Simulation summary

HSE06 + spin-orbit coupling run on fluorite zirconium oxide, holes finished: Seebeck coefficient S at T = 600 K and doping concentration 1e+18 cm⁻³ = 717 μV K⁻¹, Seebeck coefficient S at T = 600 K and doping concentration 1e+19 cm⁻³ = 519 μV K⁻¹, Seebeck coefficient S at T = 600 K and doping concentration 1e+20 cm⁻³ = 323 μV K⁻¹, Seebeck coefficient S at T = 600 K and doping concentration 1e+21 cm⁻³ = 146 μV K⁻¹
r²SCAN run on sulvanite-type copper tantalum sulfide, at 300 K finished: 50% thermal conductivity accumulation frequency at 100 nm grain size = 50 cm-1, 90% thermal conductivity accumulation frequency at 100 nm grain size = 78 cm-1
r2SCAN + spin-orbit coupling run on orthorhombic lanthanum indate, electrons finished: Seebeck coefficient S at room temperature and doping concentration 1e+18 cm⁻³ = -398 μV K⁻¹, Seebeck coefficient S at room temperature and doping concentration 1e+19 cm⁻³ = -208 μV K⁻¹, Seebeck coefficient S at room temperature and doping concentration 1e+20 cm⁻³ = -66 μV K⁻¹
r2SCAN+rVV10 run on monoclinic P2S7 (P2_1/c, #14) finished: phosphorus phonon band centre = 397 cm-1, sulfur phonon band centre = 245 cm-1